Calculations on missing O atom near the interface of amorphous Al2O3 with amorphous InGaZnO4 (distance to interface 2 = 6.6 Å, in a-InGaZnO4, nearest neighbors 2 × Ga, 1 × In, 1 × Zn) with TASK (remark: one site in one model; a metastable level in HSE06; includes a wider rearrangement of the stack; not converged with the cell's size; the same calculation in HSE06 missed its lab check) yield a (+1/0) charge transition level above the VBM of amorphous InGaZnO4 of 1.45 eV. Calculations on an O vacancy near the interface of amorphous SiO2 on amorphous InGaZnO4 (model 2) (6.6 Å into the amorphous InGaZnO4 from interface 1, at a site bonded to 3 Ga + 1 In) with TASK (remark: one site in one model; the glass itself may hold the carrier; a nearby site is lower; a lower state of another sort isn't counted; a lower structure may be missing; the same calculation in HSE06 missed its lab check) yield a (+2/0) charge transition level above the VBM of amorphous InGaZnO4 of 1.51 eV.